DFT results

reaction La(SH)$_{3}$⁺(g) → La(SH)$_{2}$(g) + SH⁺(g); ωB97M-V//ωB97X-D3(BJ) (remark: not checked against measurements); dissociation energy (T = 0 K): 6.13 eV